First-principles data

optB88-vdW gives monoclinic Ba$_3$PbS$_4$O$_{12}$ (Pm) (remark: doubtful: it includes the strain energy of another functional's geometry) a PbSO$_3$–BaSO$_3$ mixing energy (Pnma endmembers as reference) of 3.919 meV atom⁻¹.